DFT results

Q: What does PBEsol give for Ba2MgH6 [Fm-3m]?
A: The energy of formation is -0.49 eV/atom.